{"compound": "SrFe2C2", "space_group": "I4/mmm", "method": "DFT-r2SCAN", "mean Sr Bader volume [Å³]": 17.8, "mean Fe Bader volume [Å³]": 10.0, "mean C Bader volume [Å³]": 13.5}
{"compound": "Mg5RhAg4", "space_group": "P4/mmm", "method": "DFT-r2SCAN", "imaginary part of the interband dielectric function at 0.5 eV": 87, "imaginary part of the interband dielectric function at 0.75 eV": 39, "imaginary part of the interband dielectric function at 1 eV": 27, "imaginary part of the interband dielectric function at 1.25 eV": 18, "imaginary part of the interband dielectric function at 1.5 eV": 14, "imaginary part of the interband dielectric function at 2 eV": 13}
{"compound": "C6H8Cl2N4O8", "space_group": "P21/c", "method": "r²SCAN+rVV10", "⟨q_Bader⟩(C) [e]": 0.34, "⟨q_Bader⟩(H) [e]": 0.38, "⟨q_Bader⟩(O) [e]": -1.06, "⟨q_Bader⟩(N) [e]": -0.83, "⟨q_Bader⟩(Cl) [e]": 3.33}
{"compound": "Ag2AlF6", "space_group": "P21/c", "method": "DFT-HSE06", "computed band gap E_g [eV]": 0.00}
{"compound": "HfMnPt2", "space_group": "P4/mmm", "method": "DFT-r2SCAN", "Re(ε) at 633 nm": 4.3, "imaginary part of the dielectric constant at a wavelength of 633 nm": 24}
{"compound": "SrRhAsF", "space_group": "P4/nmm", "method": "DFT-r2SCAN", "computed band gap E_g [eV]": 0.00}
{"compound": "C7H4CuNS2", "space_group": "I-4", "method": "r²SCAN+rVV10 shifted to the HSE06 gap", "absorption threshold for vertical transitions at α = 1 μm⁻¹ [eV]": 3.28, "computed onset energy in excess of the band gap E_g [eV]": 0.03, "absorption threshold for vertical transitions at α = 10 μm⁻¹ [eV]": 3.33, "α at 589 nm (direct transitions only) [per μm]": 0.00, "ideal PCE at 0.5 μm absorber thickness (direct transitions only) [%]": 2.3}
{"compound": "ScPd2Sb", "space_group": "I4/mmm", "method": "DFT-r2SCAN", "volume per atom [A^3/atom]": 17.7}